DFT results

AM05 run on RuPt [P4/mmm, no. 123] finished: lowest optical phonon frequency at Γ (imaginary shown as negative) = 163.7 cm⁻¹
HSE06 run on Rh₂Ni₄AlGe₅ [I4/mmm, no. 139] finished: calculated VBM–CBM gap = 0.00 eV
OFR2 run on W₂Mo₂Ru₃Pt [Cmm2, no. 35] (remark: doubtful: it includes the strain energy of another functional's geometry) finished: ΔH_f = -0.05 eV atom⁻¹
r2SCAN run on Sn6S3Te2Se [Cm] finished: G_VRH = 13.33 GPa, aggregate Young's modulus Y (VRH) = 34.26 GPa, largest normal-mode wavenumber at the simulation cell's Brillouin-zone center = 195.5 cm⁻¹, polycrystalline Poisson's ratio ν (Hill average) = 0.285, polycrystalline longitudinal sound velocity = 2.828 km/s, polycrystalline transverse sound velocity = 1.551 km/s